Computed values

With r²SCAN, we obtain for LiSbSeS (Cc, monoclinic) a valence-band separation Ev1 − Ev2 of 0.05 eV.
Calculations on Na2Mg2SbP (P4mm) with r²SCAN yield a valence-band separation Ev1 − Ev2 of 0.00 eV.
With r²SCAN, we obtain for Li2Sc2ZrSe6 (C2/m, monoclinic) a valence-band separation Ev1 − Ev2 of 0.00 eV.
With r2SCAN+rVV10, we obtain for Ca5Sb2As2 (Cmce, orthorhombic) a valence-band separation Ev1 − Ev2 of 0.28 eV.
With r²SCAN, we obtain for CsZnAlF6 (Imma) a valence-band separation Ev1 − Ev2 of 0.58 eV.
With r²SCAN, we obtain for ScP5 (P21/m, monoclinic) a valence-band separation Ev1 − Ev2 of 0.07 eV.
With r2SCAN+rVV10, we obtain for La3AsS6 (Cmc21, orthorhombic) a valence-band separation Ev1 − Ev2 of 0.19 eV.
Calculations on CaSnGe2O6 (C2/c, monoclinic) with r²SCAN yield a valence-band separation Ev1 − Ev2 of 1.09 eV.
Calculations on C11H12N2O (P21, monoclinic) with r2SCAN+rVV10 yield a valence-band separation Ev1 − Ev2 of 0.00 eV.
Calculations on yttrium oxytungstate (P212121, orthorhombic) with r²SCAN yield a valence-band separation Ev1 − Ev2 of 0.00 eV.
With r2SCAN+rVV10, we obtain for RbNa2Bi (Pmmn, orthorhombic) a valence-band separation Ev1 − Ev2 of 0.00 eV.
With r²SCAN, we obtain for calcium metavanadate (C2/c, monoclinic) a valence-band separation Ev1 − Ev2 of 0.00 eV.
Calculations on C12H19N5O2 (P-1, triclinic) with r2SCAN+rVV10 yield a valence-band separation Ev1 − Ev2 of 0.00 eV.
With r²SCAN, we obtain for NdBi2O4Cl (P4/mmm) a valence-band separation Ev1 − Ev2 of 0.34 eV.
Calculations on C22H16Cd2N6O8 (P-1, triclinic) with r2SCAN+rVV10 yield a valence-band separation Ev1 − Ev2 of 0.75 eV.
Calculations on SbPO2Cl6 (P21/c, monoclinic) with r2SCAN+rVV10 yield a valence-band separation Ev1 − Ev2 of 0.00 eV.
With r2SCAN+rVV10, we obtain for Ge2Se3S (Cm, monoclinic) a valence-band separation Ev1 − Ev2 of 0.19 eV.
With r²SCAN, we obtain for AgBC4N4 (P-43m) a valence-band separation Ev1 − Ev2 of 0.00 eV.
With r2SCAN+rVV10, we obtain for Rb5SiAs3 (Pnma, orthorhombic) a valence-band separation Ev1 − Ev2 of 0.00 eV.
With r²SCAN, we obtain for Rb2SrAg2H6 (R-3m, rhombohedral) a valence-band separation Ev1 − Ev2 of 0.00 eV.
With r2SCAN+rVV10, we obtain for Tl2TiBr2Cl4 (C2/m, monoclinic) a valence-band separation Ev1 − Ev2 of 0.01 eV.
With r²SCAN, we obtain for scheelite-type rubidium periodate a valence-band separation Ev1 − Ev2 of 0.00 eV.
With r2SCAN+rVV10, we obtain for C6H4BF3N2Se (P-1) a valence-band separation Ev1 − Ev2 of 0.14 eV.
With r²SCAN, we obtain for ScGaS2 (P63/mmc, hexagonal) a valence-band separation Ev1 − Ev2 of 1.52 eV.